{"formula": "AlN(10-10), with one NH2 on each top Al and one H on each top N", "case": "reaction N-H* + AlHMe2 → N-AlMe2* + H2 (first ligand exchange), 0.93 nm² cell", "xc": "r²SCAN+rVV10", "remark": "not checked against measurements", "ΔE_ads before reaction (negative if bound) [eV]": -1.73, "reaction energy from separated reactants to separated products [eV]": -2.08, "overall reaction energy at the best site found, separated reactants to separated products [eV]": -2.38, "E_rxn with the gaseous product still adsorbed, relative to the separated reactants [eV]": -0.97}